First-principles data

With r2SCAN meta-GGA, we obtain for interstitial C in a stack of monoclinic HfO2(010) between TiN(001) electrodes (2.1 Å from the electrode's outer plane at interface 1, 9.4×10¹³ per cm²) (remark: one site in one model; the defect moves or rebonds away from this site; includes another atom's leaving its site; includes a wider rearrangement of the stack; not checked against measurements) a formation energy at the electrode's Fermi level (against graphite) of -0.82 eV.